monoclinic IGZO in #10, aluminum substituting for gallium neighboring hafnium substituting for indium (AlGa–HfIn), Ga and Zn ordered in rows, charge +1, on the In site with 6 O at 2.17 to 2.23 Å, atom: O with 1 Al at 1.81 Å, 2 Zn at 2.01 to 2.02 Å and 1 Hf at 2.34 Å, 1.8 Å from the defect / PBEsol ΔSCF on r2SCAN geometries (remark: such values missed their lab check) / O 1s XPS chemical shift vs. the equivalent site in the defect-free crystal 0.35 eV / O 1s BE shift referenced to the mean over O sites in the pristine host 0.44 eV